Relaxed structures from a DFT study of a free-standing (111) film of 5 cation layers cut from polar orthorhombic (Pca21) HfO2; polar axis c, with 1 × (NH2⁻ added on the positive face and H⁺ added on the negative face) per 45 Å² cell

They can include metastable forms, forms that only their symmetry keeps from distorting, and reference structures, such as a clean host or a free molecule. Many lattices were held, and may come from another functional. Learned potentials proposed many of the starting structures, and made any amorphous part.

A film (3 H, 20 Hf, 1 N and 40 O atoms), relaxed in r2SCAN+rVV10:
64
Lattice="7.1084 0 0 3.5377 6.319 0 0 0 30.1" pbc="T T F"
H 8.588 3.755 6.984
H 7.308 2.766 7.173
N 8.007 3.301 7.683
O 0.961 0.106 8.369
O 8.733 5.796 8.444
O 3.633 2.608 8.617
Hf 1.741 1.749 9.203
Hf 3.441 4.934 9.215
Hf 5.08 1.344 9.419
Hf 7.255 4.536 9.453
O 6.761 2.471 9.567
O 3.327 0.257 9.962
O 9.02 3.735 10.198
O 5.141 4.496 10.22
O 9.875 6.312 10.609
O 1.56 1.406 11.314
O 4.527 2.03 11.32
O 7.212 4.609 11.657
Hf 3.41 0.431 12.09
Hf 5.339 3.691 12.169
Hf 8.775 3.315 12.3
Hf 7.118 0.248 12.428
O 3.353 4.443 12.456
O 6.892 2.287 12.901
O 5.411 5.714 13.068
O 5.106 0.172 13.209
O 2.775 1.962 13.473
O 8.13 4.025 14.233
O 5.105 3.391 14.282
O 7.187 0.283 14.632
Hf 6.961 2.447 15.035
Hf 8.85 5.689 15.143
Hf 5.179 5.307 15.22
Hf 3.533 2.226 15.333
O 3.325 0.118 15.378
O 3.316 4.273 15.842
O 5.391 1.412 16.013
O 1.539 2.153 16.137
O 6.359 3.989 16.39
O 4.58 5.991 17.169
O 8.66 5.416 17.251
O 3.6 2.281 17.559
Hf 3.388 4.444 17.955
Hf 1.748 1.337 18.081
Hf 5.16 1.022 18.209
O 6.868 2.119 18.304
Hf 7.081 4.249 18.254
O 6.845 6.262 18.798
O 8.923 3.415 18.931
O 5.094 4.091 19.036
O 9.943 5.987 19.349
O 4.524 1.694 20.127
O 1.548 1.129 20.166
O 7.155 4.318 20.497
Hf 3.384 0.088 20.998
Hf 8.638 2.956 21.009
Hf 5.252 3.442 20.954
Hf 10.463 6.28 21.245
O 3.243 4.021 21.308
O 6.785 2.107 21.717
O 5.214 5.419 21.77
O 8.618 6.086 21.993
O 2.632 1.622 22.352
H 3.133 1.915 23.116
